[r²SCAN] BaPd2Al2 in I4/mmm: volume = 22.6 Å³ per atom
[r2SCAN+rVV10] alpha-quartz-type aluminium phosphate: lowest optical vibration at Γ = 56 cm⁻¹, highest vibration at Γ, with the longitudinal shift = 1243 cm⁻¹
[r²SCAN] Cs₆HgC₄₈ in P6/mmm: density = 3.39 g/cm³, energy above competing phases = 10 meV/atom, cohesive energy = 6.80 eV/atom, states at Fermi level = 0.21 per eV per atom
[r2SCAN with independent particles and HSE06's gap, where absorption reaches 1 per μm] Ca₃Ga₄MoO₁₂ in Ia3̄, gap: HSE06, wavelength: 589, thickness: 500 (remark: by direct transitions alone, 0.07 eV above the indirect gap): photon energy at which absorption reaches 1 per μm = 3.32 eV
[DD-r2SCANH with spin-orbit coupling] MoAs2Te2 in P3m1: excess of the least direct gap over the band gap by DD-r2SCANH = 0.00 eV
[GW (G₀W₀@r2SCAN)] RbNbO₃ (rubidium niobate) in R3m, start: r²SCAN: theoretical band gap = 4.35 eV
[DD-r2SCANH with spin-orbit coupling] BaPbS₂ in Pm: theoretical band gap = 1.48 eV
[r²SCAN] MgAuIn in P4₂/mmc: volume = 22.5 Å³ per atom